Computed values

BEEF-vdW gives Sr2CaInN3 (P4/mmm, No. 123) a density of states N(E) averaged over approximately E_F ± 0.2 eV of 0.270 states/eV per atom.
HSE06 gives BaAuSn (Imm2, No. 44) a density of states N(E) averaged over approximately E_F ± 0.2 eV of 0.274 states/eV per atom.